Calculated properties

Ti$_2$VSnB$_4$ (P$\bar{6}$m2, hexagonal) by DFT-r2SCAN → ΔH$_f$ -0.80 eV/atom